Simulation summary

monoclinic SnSi3C2Ge2 (space group Cm) (+1% biaxial strain in the (010) plane, other dimensions held) was studied in GFN1-xTB (tight binding), where its mean density of states in a window of roughly ±0.2 eV centred on E_F equals 0.260 states/eV per atom, its strain energy equals 2.584 meV/atom and its average in-plane normal stress (+ tensile, − compressive) equals 2.197 GPa.